Simulation summary

Q: What does CCSD(T) at the basis limit give for free (HO)<sub>3</sub>Si-OSiH<sub>3</sub>?
A: The homolytic Si–O bond cleavage energy is 6.300 eV, the ΔE<sub>r</sub> (reaction with F atom) is -0.891 eV and the ΔE<sub>rxn</sub> (with CF radical) is -1.767 eV.

Task: estimate the CCSD(T) at the basis limit result for free F<sub>2</sub>(HO)Si-OCH<sub>3</sub>.
Answer: homolytic Si–O bond cleavage energy 5.549 eV

Task: estimate the CCSD(T) at the basis limit result for free (H<sub>3</sub>C)<sub>3</sub>Si-OH.
Answer: homolytic Si–O bond cleavage energy 5.689 eV, ΔE<sub>r</sub> (reaction with F atom) -1.291 eV and ΔE<sub>rxn</sub> (with CF radical) -2.317 eV